## (101) surface of α-cristobalite SiO₂ with a single-silanol density of 4.9 nm⁻², etch step (*O)2(*S)SiF + CH3F(g) → (*O)2SiF2 + *S(CH3) (CH3F breaking the Si-S back bond; S in place of one of the site's O neighbours), simulation cell of 1.63 nm²
rev-vdW-DF2//r2SCAN+rVV10 results
remark: r2SCAN+rVV10 missed its lab check on barriers
Ea (from the adsorbed state): 1.66 eV
transition-state energy relative to the separated reactants: 1.29 eV

## otherwise adsorbate-free Si(001)-2×1 at −1.5% in-plane strain, reaction SiH2Cl* → SiH2* + Cl* (decomposition of an adsorbed fragment; the group's Cl moves to a surface Si atom that is three or more bonds from its site, and its Si atom bonds to a surface Si atom that is two bonds from its site) at the two atoms of one dimer (Si-SiH2Cl and Si-Cl), A = 2.29 nm² per surface cell
RPBE//r2SCAN+rVV10 results
remark: r2SCAN+rVV10 missed its lab check on barriers; a state with two lone dangling bonds may have a lower, spin-polarized form
activation barrier: 0.77 eV
reverse activation energy: 1.01 eV

## bare Pt(111) slab, reaction Hf(OtBu)4 → Hf(OtBu)3* + OtBu* (Hf(OtBu)4 = tetrakis(tert-butoxo)hafnium), A = 1.67 nm² per cell
r2SCAN+rVV10 results
remark: this method missed its lab check on barriers; its electronic state is in doubt; the saddle may be that of another motion
activation barrier relative to the adsorbed state: 0.90 eV
transition-state energy relative to the separated reactants: -1.89 eV

## amorphous HfO₂ surface bearing 6.7 OH groups per nm², reaction O-H* + HfCp2Me2 → O-Hf(C5H5)2Me* + CH4 (HfCp2Me2 = bis(cyclopentadienyl)dimethylhafnium), A = 1.19 nm² per cell
ωB97M-V//r2SCAN+rVV10 results
remark: r2SCAN+rVV10 missed its lab check on barriers; one patch of a glass that a learned potential made
activation barrier relative to the adsorbed state: 0.98 eV
transition-state energy relative to the separated reactants: -0.33 eV

## amorphous Al₂O₃ surface bearing 7.2 OH groups per nm², reaction O-H* + Mo(NtBu)2(NMe2)2 → O-Mo(NtBu)2(NMe2)* + HNMe2 (Mo(NtBu)2(NMe2)2 = bis(tert-butylimido)bis(dimethylamido)molybdenum) at a full inhibitor layer of bis(dimethylamino)dimethylsilane (bound by SiMe2(NMe2)2 + H* → SiC4H12N* + C2H7N; 1.8 per nm²), A = 1.11 nm² per cell
HSE06-D3(BJ)//r2SCAN+rVV10 results
remark: not checked against measurements; an unconfirmed saddle; crowded by its periodic images; one patch of a glass that a learned potential made; the slab has a lower form
activation barrier relative to the adsorbed state: 1.30 eV

## otherwise clean Ge(001)-2×1, reaction CH3* + H* → CH4(g) (recombinative desorption) at the two atoms of one dimer (Ge-CH3 and Ge-H), 2.56 nm² cell
HSE06-D3(BJ)//r2SCAN+rVV10 results
remark: r2SCAN+rVV10 missed its lab check on barriers
activation barrier: 2.54 eV
Eb,rev referenced to the adsorbed products: 1.66 eV

## biaxially strained (−1.5%) clean Si(001)-(2×1), reaction N (adatom) + Si (top layer) → N (top layer) + Si (adatom) (an adatom's exchange into the top layer), A = 2.29 nm² per surface cell
rev-vdW-DF2//r2SCAN+rVV10 results
remark: not checked against measurements
activation barrier: 0.76 eV
reverse activation energy: 0.43 eV
overall kinetic barrier (largest cumulative energy climb between any state and a later one): 0.82 eV

## 2×1-reconstructed Si₀.₅Ge₀.₅(100) surface, one Cl per dimer atom, etch step (*Si)GeCl3 + *Si-Cl → *Si-*Si + GeCl4(g), where the two that stay were already bonded before the step (GeCl4 leaving, with a neighbour's Cl; once the site has reacted with 2 Cl2), bonded neighbors of one Ge in the initial state: Cl (2.17 Å), Cl (2.17 Å), Cl (2.17 Å), Si (2.52 Å), lateral cell area 1.22 nm²
HSE06-D3(BJ)//r2SCAN+rVV10 results
remark: r2SCAN+rVV10 missed its lab check on barriers; a lower path may exist; includes the strain of a crowded layer; one random arrangement of the alloy
activation barrier: 0.67 eV
reverse barrier height referenced to the adsorbed products: 0.65 eV
highest overall barrier between any state and a later state, with the desorption step counted: 0.67 eV

## clean TiN(100) surface, reaction [C4H10O3Si]H* + MoCl5 → [C4H10O3Si]MoCl4* + HCl at a full inhibitor layer of butyltrihydroxysilane (bound by Si(nBu)(OH)3 → SiC4H11O3* + ½ H2; 5.6 per nm²), A = 1.78 nm² per cell
optB88-vdW//r2SCAN+rVV10 results
remark: not checked against measurements; from a constrained structure, not a true saddle; its electronic state is in doubt; the adsorbed precursor is ionized, so this holds only at about one per cell
activation barrier relative to the adsorbed state: 5.57 eV

## hydroxylated monoclinic ZrO₂ (1̄11) surface with a bridging OH density of 4.5 nm⁻², reaction C4H12NOSi* + H* → C4H13NOSi at a full inhibitor layer of bis(dimethylamino)dimethylsilane (bound by SiMe2(NMe2)2 + H* → SiC4H12N* + C2H7N; 2.3 per nm²), A = 1.33 nm² per cell
ωB97M-V//r2SCAN+rVV10 results
remark: r2SCAN+rVV10 missed its lab check on layers' densities and losses
activation energy: 0.86 eV
reaction energy to the adsorbed products: 0.81 eV
ΔEr (gaseous product desorbed): 2.74 eV
by-product desorption energy: 1.92 eV

## clean InAs(110) surface, etch step HBr(g) → Br (on 1 In) + H (on 1 As) (HBr splitting its H-Br bond, starting over In and As), surface area of 1.57 nm² per cell
r2SCAN+rVV10 results
remark: not checked against measurements
Ea from the adsorbed state: 0.18 eV
transition-state energy relative to the separated reactants: -0.21 eV
reverse activation energy: 1.22 eV
overall barrier height, max(Ej − Ei) for state j after state i: 0.18 eV

## GaN(0001) fully covered by OH and H₂O in a 3:1 ratio, one per top Ga site, reaction OH* + aniline → NHPh* + H2O, A = 1.05 nm² per cell
rev-vdW-DF2//r2SCAN+rVV10 results
remark: r2SCAN+rVV10 missed its lab check on barriers; other bonds change too; the polar slab has an unscreened field; the slab has a lower form
activation barrier relative to the adsorbed state: 1.19 eV
transition-state energy relative to the separated reactants: 0.52 eV

## Cu₂O(100) with 5.6 bridging OH/nm² (model of native copper oxide), reaction Ti(NMe2)4 → Ti(NMe2)3* + NMe2* (with further changes of bonds; Ti(NMe2)4 = tetrakis(dimethylamido)titanium), A = 1.43 nm² per cell
optB88-vdW//r2SCAN+rVV10 results
remark: r2SCAN+rVV10 missed its lab check on barriers
activation barrier relative to the adsorbed state: 0.80 eV
transition-state energy relative to the separated reactants: -0.39 eV

## β-Si3N4(0001) with 6.0 NH2 and 6.0 NH per nm², reaction N-AlEt2* + NH3 → N-AlEt(NH2)* + C2H6 (co-reactant's ligand exchange; following N-H* + AlEt3 → N-AlEt2* + C2H6; the grafted Al is bonded to one N and two NH2 of the surface), 1.50 nm² cell
rev-vdW-DF2//r2SCAN+rVV10 results
remark: r2SCAN+rVV10 missed its lab check on barriers; a higher saddle may lie on the way; a lower path may exist
Ea from the adsorbed state: 1.64 eV
transition-state energy relative to the separated reactants: 1.33 eV
Eb,rev referenced to the adsorbed products: 2.51 eV

## 4H-SiC(0001̄) with bilayer-height steps and H termination away from the reaction site, reaction SiHCl3(g) → SiHCl2* + Cl* (dissociative adsorption; SiHCl2 goes to the C atom and Cl to the Si atom) at an atom of a step's edge and a top atom bonded to it (bare Si and bare C), A = 2.62 nm² per surface cell
HSE06-D3(BJ)//r2SCAN+rVV10 results
remark: r2SCAN+rVV10 missed its lab check on barriers
Ea from the adsorbed state: -0.02 eV
transition-state energy relative to the separated reactants: -0.68 eV
reverse activation energy: 3.03 eV
overall kinetic barrier (largest cumulative energy climb between any state and a later one): 0.00 eV

## bare (001) face of tetragonal-phase SrTiO₃, terminated by a SrO plane, etch step *Sr + *OH + HF(g) → *Sr-F + H2O(g) (HF turning OH into H2O, with its F going to Sr; once the site has reacted with 1 HF), surface area of 1.21 nm² per cell
ωB97M-V//r2SCAN+rVV10 results
remark: not checked against measurements; a higher saddle may lie on the way; a lower path may exist; the saddle covers only a later part of the step
barrier height measured from the initial state of the reaction path: 0.20 eV
transition-state energy relative to the separated reactants: -1.04 eV
highest overall barrier between any state and a later state, with the desorption step counted: 1.01 eV

## bare Cu(111) slab, reaction PhNMe2 → C8H10N* + H* (by C-H scission; PhNMe2 = N,N-dimethylaniline), A = 0.88 nm² per cell
optB88-vdW//r2SCAN+rVV10 results
remark: r2SCAN+rVV10 missed its lab check on barriers
activation barrier relative to the adsorbed state: 1.17 eV
transition-state energy relative to the separated reactants: 0.08 eV

## bare W(110), reaction [C5H7O2]* + Mo(NMe2)4 → NMe2* + [C5H7O2]Mo(NMe2)3* (Mo(NMe2)4 = tetrakis(dimethylamido)molybdenum) at a full inhibitor layer of acetylacetone (enol) (bound by Hacac → C5H7O2* + ½ H2; 2.7 per nm²), less one molecule per cell,, 1.48 nm² cell
rev-vdW-DF2//r2SCAN+rVV10 results
remark: not checked against measurements; from a constrained structure, not a true saddle; its electronic state is in doubt
activation barrier relative to the adsorbed state: 2.62 eV

## AlN(0001), with NH2 on three in four of the top Al atoms and NH3 on the rest, carrying the product of Mo(CO)6 → Mo(CO)5* + CO, reaction Mo(CO)5* + H2 → Mo(CO)5(H2) (which leaves the surface), 1.00 nm² cell
optB88-vdW//r2SCAN+rVV10 results
remark: not checked against measurements; the polar slab has an unscreened field
activation barrier relative to the adsorbed state: 0.92 eV
transition-state energy relative to the separated reactants: 0.81 eV
adsorbed-product state energy with respect to the isolated reactants: 0.33 eV
energy of the separated products relative to the separated reactants: 0.88 eV
by-product desorption energy: 0.55 eV

## hydroxylated (001) surface of anatase TiO₂, bearing 4.7 terminal OH groups per square nanometre, reaction OH* + EtSH → SEt* + H2O (surface group's replacement), A = 1.28 nm² per surface cell
RPBE//r2SCAN+rVV10 results
remark: not checked against measurements; the barrier may be largely the molecule's release from another site
Ea from the adsorbed state: 1.03 eV
transition-state energy relative to the separated reactants: 1.26 eV
Eb,rev referenced to the adsorbed products: 0.23 eV
energetic span δE, max(Ej − Ei) with state j after state i, desorption included: 1.26 eV

## β-ZrF₄(100) decorated with a single ZrF₄ unit, ligand transfer F* + SiCl2(CH3)2 → Cl* + SiFCl(CH3)2, which hands Cl to the added Zr atom (originally bonded to 6 F), surface area of 1.54 nm² per cell
r2SCAN+rVV10 results
remark: this method missed its lab check on barriers
Ea from the adsorbed state: 0.64 eV
transition-state energy relative to the separated reactants: -0.04 eV
reverse barrier height referenced to the adsorbed products: 0.89 eV
highest overall barrier between any state and a later state, with the desorption step counted: 0.91 eV

## amorphous SiCN:H dielectric whose H atomic fraction is 21% (represented by Si₄₆N₃₂C₂₆H₂₈), reaction Si-H + NH3 → Si-NH2 + H2 of one molecule with one Si-H bond, scission of one typical 1.49 Å bond, first shell of attacked Si: 1 H + 1 N + 2 C, of departing H: 1 Si
PBE0-D3(BJ) on r2SCAN+rVV10 geometries results
remark: barely checked against measurements; the glass is a bond-switching model; other bonds change too; this glass's gap and easiest reactions may be those of defects; probably about 0.2 eV too low, to judge by coupled cluster on molecules; the highest of 2 saddles; a higher saddle may lie on the way
activation energy relative to the molecule's lowest-energy state next to the bond: 1.59 eV

## bare NiO(100), etch step *OH + *OH → *O + H2O(g) (H2O forming from OH and a neighbouring OH; once the site has reacted with 2 HCl), 1.38 nm² cell
r2SCAN+rVV10 results
remark: not checked against measurements; no Hubbard U; the initial surface may have a lower form
activation barrier: 1.64 eV
reverse barrier height referenced to the adsorbed products: 0.45 eV

## vitreous MgAl₂O₄, reaction Mg-O + H2O → Mg-OH + H-O of one molecule with one Mg-O bond, bond with the minimum transition-state energy among those sampled
r2SCAN+rVV10 results
remark: barely checked against measurements; a learned potential made the glass; probably about 0.2 eV too low, to judge by coupled cluster on molecules; the search is unsure in glasses with a metal; the molecule may have easier ways to react
activation energy relative to the molecule's lowest-energy state next to the bond: 0.02 eV